According to r2SCAN, an O atom (bonded to 2 In and 2 Zn at 1.99 to 2.15 Å) (the higher in coupling of 2 such) in amorphous In-Ga-Zn-O (In:Ga:Zn = 5:1:6) (defect-free, quenched sample 2) (remark: such values missed their lab check; a learned potential made the glass) has a NQCC C_Q for ¹⁷O of -2.34 MHz and a quadrupolar asymmetry parameter η_Q of 0.46.

According to RPBE//r2SCAN+rVV10, the reaction O-Si(nPr)Cl2* + H2O → O-SiCl2(OH)* + C3H8 (co-reactant's ligand exchange; following O-H* + Si(nPr)Cl3 → O-Si(nPr)Cl2* + HCl; the grafted Si is bonded to one O of the surface) on SiO2(101) surface (α-cristobalite) bearing 4.9 OH/nm² as single silanols (1.63 nm² cell) (remark: not checked against measurements) has a pre-reaction adsorption energy, negative when bound of -0.44 eV, an energy of the separated products relative to the separated reactants of -1.26 eV, a reaction energy for the lowest-energy site found, between separated reactants and separated products of -1.38 eV, a pre-desorption reaction energy, from separated reactants to adsorbed products of -1.11 eV and a desorption energy of the gas-phase product of -0.15 eV.

According to PBEsol + Boltzmann transport, flat (010) face of PdSi in the MnP structure, with no adatoms or overlayer (primitive surface cell) (remark: the same calculation in r2SCAN missed its lab check on pure metals) has a diffusivity of surface scattering, 1 - p (0 if perfectly specular) of 0.448, a Δρ·d per surface, thick-film limit, averaged over current directions of 10.49 μΩ cm nm, a surface-scattering contribution to the resistivity–thickness product per surface, thick-film limit, current along [100] of 7.99 μΩ cm nm, a surface-scattering contribution to the resistivity–thickness product per surface, thick-film limit, current along [001] of 12.99 μΩ cm nm, a surface diffuseness 1 − p of the unrelaxed structure (0 = fully specular) of 0.440 and a Δρ·d per surface, thick-film limit, p = 0 of 23.39 μΩ cm nm.

According to optB88-vdW//rev-vdW-DF2, the reaction CH2C(C)O* + O* → CHC(C)O* + OH* on Mo(321) (remark: the same calculation in rev-vdW-DF2 missed its lab check) has a ΔE‡ from the separately adsorbed reactants of 1.42 eV.

At the r2SCAN level, near-interface O vacancy in Si4O5N2/Si(001) (0.6 Å into the Si from interface 2, at a site bonded to 2 Si) (remark: one site in one model; shallow levels aren't counted; a nearby site is lower; a lower state of another sort isn't counted) shows a stable defect charge state q from VBM to CBM of Si of 0.00 e.

At the r2SCAN-D4//ωB97X-D3(BJ) level, the gas-phase ion-pair formation e⁻ + ScCl3(SMe2) → ScCl3⁻ + Me2S⁺ + e⁻ (remark: not checked against measurements) shows a thermochemical onset at 0 K of 7.91 eV.

At the DD-PBE0 on HSE06 geometries level, Cu on Si's site in 4H-SiC (space group P63mc) (4H polytype, charge -1, spin 1, on the hexagonal site of Si, about C3v symmetry) (remark: not fully relaxed) shows a N↑ − N↓ summed over all C atoms of 1.29 electrons, a N↑ − N↓ summed over all Cu atoms of 0.57 electrons and a N↑ − N↓ summed over all Si atoms of 0.14 electrons.

According to scalar-relativistic r2SCAN, an isolated N⁰–Y⁰ atom pair (lowest electronic state found) has an energy difference ΔE between the second-lowest and lowest electronic configurations found at a separation of 0.3 Å of 0.45 eV, an energy difference ΔE between the second-lowest and lowest electronic configurations found at a separation of 0.35 Å of 0.25 eV, an energy difference ΔE between the second-lowest and lowest electronic configurations found at a separation of 0.45 Å of 0.97 eV, an energy difference ΔE between the second-lowest and lowest electronic configurations found at a separation of 0.5 Å of 0.89 eV, an energy difference ΔE between the second-lowest and lowest electronic configurations found at a separation of 0.6 Å of 0.97 eV and an energy difference ΔE between the second-lowest and lowest electronic configurations found at a separation of 0.7 Å of 0.55 eV.